## orthorhombic Ag3Zn3Sn2 in Pmm2, Al substituting for Sn (Al_Sn) (site 2 of 2), 1 in 8
r2SCAN meta-GGA results
remark: doubtful
substitutional energy: -0.32 eV

## Sn2PbSeTe2 in P3m1, (11-20) surface, 6.6 Å film
RPBE results
electron affinity (EA): 3.88 eV